Simulation summary

pyrochlore lanthanum stannate by hybrid DFT (HSE06) → calculated lowest direct bandgap 4.48 eV, calculated band gap in the presence of spin-orbit coupling 4.46 eV; vs experiment: band gap = 4.3 eV (pyrochlore)
K3BiSe3 (P2_13, No. 198) by hybrid DFT (HSE06) → calculated lowest direct bandgap 2.88 eV, calculated band gap in the presence of spin-orbit coupling 2.46 eV
ordered OsTe1.5Se0.5 (P2_1, No. 4) by hybrid DFT (HSE06) → calculated lowest direct bandgap 0.57 eV, calculated band gap in the presence of spin-orbit coupling 0.33 eV
zinc thiogallate (Pnma, No. 62) by HSE06+D3 → calculated lowest direct bandgap 2.91 eV, calculated band gap in the presence of spin-orbit coupling 2.91 eV, mass density 3.81 g cm⁻³, formation energy ΔEcp relative to the most competing phases 74 meV atom⁻¹; vs experiment: ZnGa2S4 (thiogallate, I-4): density = 3.8 g/cm³
CaPd3Ti4O12 (Im-3, No. 204) by hybrid DFT (HSE06) → calculated lowest direct bandgap 2.15 eV, calculated band gap in the presence of spin-orbit coupling 2.13 eV, mass density 5.93 g cm⁻³, formation energy ΔEcp relative to the most competing phases 90 meV atom⁻¹
HgSi2O4 (Imma, No. 74) by hybrid DFT (HSE06) → calculated lowest direct bandgap 3.56 eV, calculated band gap in the presence of spin-orbit coupling 3.28 eV, mass density 4.65 g cm⁻³, formation energy ΔEcp relative to the most competing phases 55 meV atom⁻¹
PbHg6In8Te20 (I-4, No. 82) by hybrid DFT (HSE06) → calculated lowest direct bandgap 0.59 eV
K2Mg2Se2S (I-4m2, No. 119) by hybrid DFT (HSE06) → calculated lowest direct bandgap 2.83 eV, mass density 2.79 g cm⁻³
(H3O)Cd(HCl)Cl2F (C2/m) by hybrid DFT (HSE06) → calculated lowest direct bandgap 3.95 eV, calculated band gap in the presence of spin-orbit coupling 3.94 eV
LiCr4Mo(CO)20(C2HNF2)3(CN)F2 (P1, No. 1) by hybrid DFT (HSE06) → calculated lowest direct bandgap 2.52 eV
Cr2Te4O11 (P2_1/c, No. 14) by hybrid DFT (HSE06) → calculated lowest direct bandgap 3.72 eV, calculated band gap in the presence of spin-orbit coupling 3.61 eV
Cd2SiS4 (I-4, No. 82) by hybrid DFT (HSE06) → calculated lowest direct bandgap 3.42 eV
Sr4Cd2As2Se3 (P-3m1, No. 164) by hybrid DFT (HSE06) → calculated lowest direct bandgap 1.63 eV
Ca3N4 (P-1) by hybrid DFT (HSE06) → calculated lowest direct bandgap 1.34 eV
Cs2Li2Ni3Mn2O6(AsO4)2 (P-1) by r²SCAN+U+rVV10 → calculated lowest direct bandgap 1.84 eV
RbAc6P5Te2 (P6_3/mmc, No. 194) by hybrid DFT (HSE06) → calculated lowest direct bandgap 1.03 eV, mass density 6.46 g cm⁻³, formation energy ΔEcp relative to the most competing phases 27 meV atom⁻¹
Li2Mg3ZrO6 (C2/m) by hybrid DFT (HSE06) → calculated lowest direct bandgap 6.25 eV, calculated band gap in the presence of spin-orbit coupling 6.04 eV, mass density 3.96 g cm⁻³, formation energy ΔEcp relative to the most competing phases 14 meV atom⁻¹
GdScO2 (R-3m, No. 166) by hybrid DFT (HSE06) → calculated lowest direct bandgap 0.84 eV
ScClF2 (Cmcm, No. 63) by HSE06+D3 → calculated lowest direct bandgap 5.65 eV, mass density 2.89 g cm⁻³
PdIn14Ge6S28 (P-1, No. 2) by r²SCANh → calculated lowest direct bandgap 1.72 eV, mass density 4.49 g cm⁻³, formation energy ΔEcp relative to the most competing phases 104 meV atom⁻¹
BaSr2Si3N6 (P2_1/c, No. 14) by hybrid DFT (HSE06) → calculated lowest direct bandgap 4.11 eV
Li2SiTe3 (Cmc2_1, No. 36) by hybrid DFT (HSE06) → calculated lowest direct bandgap 2.31 eV, calculated band gap in the presence of spin-orbit coupling 1.83 eV, mass density 3.95 g cm⁻³, formation energy ΔEcp relative to the most competing phases 17 meV atom⁻¹
CsHf2N3 (P-3m1) by DFT (r2SCAN) → calculated lowest direct bandgap 2.17 eV
TlRhO3 (Pnma, No. 62) by hybrid DFT (HSE06) → calculated lowest direct bandgap 0.66 eV, calculated band gap in the presence of spin-orbit coupling 0.67 eV